Calculated properties

| crystal | symmetry | case | theory | remark | result |
|---|---|---|---|---|---|
| Heusler InCo2Fe | - | - | DFT-PBEsol | - | average v_F 5.556 10⁵ m/s; largest local magnetic moment (spin contribution) 2.776 Bohr magnetons |
| HfN | P63/mmc | -1.6% uniaxial strain along [0001] | DFT-PBE | doubtful | average v_F 6.712 10⁵ m/s |
| hexagonal Cu3Ge (copper germanide) | P-6m2, #187 | - | DFT-PBEsol | doubtful | average v_F 8.509 10⁵ m/s |
| trigonal VNbP2 (vanadium niobium phosphide) | P3m1, #156 | at 6 GPa | DFT-PBEsol | doubtful | average v_F 2.605 10⁵ m/s |